Calculated properties

Calculations on Mo3S3Se2Te (P1, #1) with r2SCAN+D3(BJ) yield a lattice parameter along the a axis of 3.275 Å, a cell length b of 6.782 Å and a lattice constant c of 8.626 Å.
Calculations on a (100)-oriented surface of Mo2Pt5Rh2 (C2/m, #12) (4.1 Å slab) with DFT (PBEsol) yield a density of states N(E) averaged over approximately E_F ± 0.2 eV of 1.460 states/eV per atom.
With SG4, we obtain for Bi substituting for Ge (next to 2 Ge, 5 Hf and 4 Mo) in Hf5Mo5Ge6 (P321) (1 in 12) (remark: doubtful: the average over energy may be far from the value at the Fermi level itself, and can even change the other way) a density of states N(E) averaged over approximately E_F ± 0.4 eV of 0.682 states/eV per atom.
Calculations on a neutral In-site vacancy (VIn) (site 1 of 2) in Al3GaIn2N6 (R3, #146) (cell size N_atoms = 48) with evGW@r2SCAN yield a calculated energy gap between occupied and unoccupied states of 1.557 eV.
Calculations on Se substituting for N in Ti2N (P-3m1) (1 in 9) with r2SCAN+D3(BJ)-ATM yield an energy of substitution of 4.08 eV.
Calculations on a (110)-oriented surface of C2WY (Pnma, #62) (7.2 Å slab) with r2SCAN meta-GGA yield a mean NN distance of 2.072 Å, a film thickness (nucleus to nucleus) of 6.429 Å and a shortest interatomic distance d_min of 1.827 Å.
Calculations on the (0001) surface of Pd3AuSn2Sb6 (R-3) (11.3 Å film) with r2SCAN meta-GGA yield a work function φ of 4.38 eV.
Calculations on a (100)-oriented surface of GaNiV4 (Cmmm, #65) (5.9 Å slab) with SevenNet-0 (machine-learned potential) yield a surface energy of 2.36 J/m2.
With HSE06 hybrid DFT, we obtain for a substitutional Te impurity at the Cl site (TeCl) (next to 1 Ag) in tetragonal double perovskite AgAuCl6Cs2 (1 out of 24) a net spin magnetic moment per cell of 1 μB and a largest atomic spin magnetic moment of 0.622 μB.
With DFT (PBEsol), we obtain for the (010) surface of In2AlSb3 (Pmmn) (11.7 Å film) a work function φ of 4.19 eV.
Calculations on Ag2InGaGeO6 (C2) with TASK yield a harmonic average of the effective mass of holes over crystal directions of 1.858 m0.
With HSE06 hybrid DFT, we obtain for a (010)-oriented surface of MoN2Zr (Pnma, #62) (7.6 Å slab) a calculated energy gap of 0.00 eV.